intermetallic Sc₃Ni₂Ir (P-3m1, #164) was studied in r2SCAN+rVV10, where its bulk modulus equals 136 GPa. CaLaMnFeO6 (Pc) was studied in r2SCAN+U, where its bulk modulus equals 186 GPa. Within r2SCAN+rVV10, ZnMo₈O₁₀ (zinc molybdenum oxide) (I4₁md, #109) is found to have a bulk modulus of 239 GPa. Ca11Pb(O2)6F12 (P1) was studied in r²SCAN, where its bulk modulus equals 92 GPa. Within r²SCAN, BeCdGe₂N₄ (I-4, #82) is found to have a bulk modulus of 179 GPa. Ti₂CN (P4/mmm, #123) was studied in GGA-PBEsol, where its bulk modulus equals 287 GPa. Within r²SCAN, Nb₃₆CrSi₂₃ (niobium chromium silicide) (Pmm2, #25) is found to have a bulk modulus of 199 GPa. Within r2SCAN+rVV10, Ga₈Te₁₂S₃ (C2/c, #15) is found to have a bulk modulus of 30 GPa.